First-principles data

## Cu4NbS4Cl (I-4)
DFT-r2SCAN results
high-frequency dielectric constant ε∞ (r2SCAN): 8.01

## Li2WO4 (Fd-3m)
G0W0 with the Bethe-Salpeter equation (from r2SCAN) results
theoretical optical gap E_opt from G_0W_0 plus the Bethe-Salpeter equation: 5.47 eV
lowest zero-momentum exciton energy EX (G0W0/BSE): 5.47 eV
theoretical electron–hole binding energy counted in the optical gap E_opt: 2.12 eV
experiment: Li2WO4 (R-3): optical gap 3.5 eV (indirect allowed Tauc fit, UV-Vis Kubelka-Munk Tauc plot)

## Li2Au2Si (Fdd2)
DFT-r2SCAN results
formation enthalpy: -0.37 eV per atom

## CsIF6 (R-3)
DFT-PBE results
atomic volume: 21.7 Å³ per atom

## NaPS3 (Cm)
DFT-HSE06 results
net magnetization: 0.00 μ_B/atom

## TaWS (P4/nmm)
r2SCAN+rVV10 results
net magnetization: 0.00 μ_B/atom

## ZrI3 (C2/c)
r2SCAN+D4 results
net magnetization: 0.00 μ_B/atom

## chalcopyrite MgSiAs2
DFT-PBE results
atomic volume: 24.0 Å³ per atom